{"formula": "post-anneal Si (20 nm layer with [P] = 1×10²¹ cm⁻³, substrate [B] = 5×10¹⁸ cm⁻³, T = 1180 °C, t = 0.001 s)", "xc": "PBEsol", "resistance per square [Ω/sq]": 244, "surface active concentration C_act [10¹⁹ cm⁻³]": 35.4}